First-principles data

TiSO5 in Pnma, +1% uniaxial strain along [010] by GGA-PBEsol -> maximum first-shell O–neighbour separation r_max 1.790 Å, mean transverse normal strain -0.255 %
bismuth tungstate in Cmce by GGA-PBEsol -> maximum first-shell O–neighbour separation r_max 2.362 Å